## RbFe2F6 (Pnma), at 300 K
r2SCAN+U results
frequency below which heat is carried (50%): 42 cm-1
frequency below which heat is carried (90%): 337 cm-1

## CsCl-type RuSi (No. 221)
DFT-r2SCAN results
resistivity rise at 300 K: 0.38 % per K
resistivity at 77 K: 0.63 μΩ cm
resistivity of 8nm wire along best of three axes at 300 K: 25 μΩ cm
current weighted mean free path at 300 K: 44 nm
Drude lifetime at 300 K: 33 fs
electronic thermal conductivity by Wiedemann Franz at 300 K: 160 W/(m K)

## Na2B2Se7 (No. 15)
DFT-r2SCAN results
remark: without LO-TO splitting
top optical phonon: 678 cm⁻¹

## C12H4F6 (C2/c)
r2SCAN+rVV10 results
mean on site force constant (C): 791 N/m
mean on site force constant (H): 227 N/m
mean on site force constant (F): 267 N/m